formula & case & functional & remark & equilibrium trap charge state with the Fermi level at E$_v$ of Si$_{0.5}$Ge$_{0.5}$ [e] & thermodynamically stable charge state at E$_F$ = E$_{CBM}$ in Si$_{0.5}$Ge$_{0.5}$ [e] \\
\hline
H_i near the interface of Si$_{0.5}$Ge$_{0.5}$ pseudomorphically grown on Si(001) & 6.8 Å deep in the Si from interface 1, bonds to 2 Si at charge +1 vs. 1 Si at charge -1 & HISS & one site in one model; shallow levels aren't counted & 1 & -1 \\
SiO2 on Si0.5Ge0.5(001) strained to Si & Si dangling bond (backed by two Si and one Ge, a model of the Pb1 centre) near the interface, 1.0 Å into the Si0.5Ge0.5 from interface 1 & TASK & one site in one model; shallow levels aren't counted & 0.00 & -1 \\